Crystal	Space group	System	Functional	Remark	Surface formation energy [J m⁻²]
Ti₆ON₂(113)	Pnnm	-	r2SCAN	-	2.28
SrCo2In9	P6/mmm	(30-31) surface, no spin	PBEsol	-	0.81
ordered Mg₀.₂₅Zn₀.₇₅Te(331)	P4̄3m	-	r2SCAN	-	0.43
Lu₃InS₆(021)	Cmc2₁	-	r2SCAN+rVV10	-	0.82
WC-type molybdenum mononitride(101̄1)	-	-	r2SCAN	-	1.79
Lu2Co12P7	P-6	(20-21) surface	r2SCAN	-	2.06
SrRhCd2	Cmcm	(170) surface	r2SCAN	-	0.76
Na₃CuTe₂(101)	Pnma	-	r2SCAN+rVV10	-	0.38
YAg₄Zn₂(321)	I4/mmm	-	r2SCAN	-	1.08
BiInTe(301)	Pnma	-	r2SCAN+rVV10	perhaps lowered by a distortion	0.49
barium metavanadate(110)	C222	-	r2SCAN	perhaps lowered by a distortion	0.61
Ba4O3	R-3m	(0001) surface	r2SCAN+rVV10	-	0.56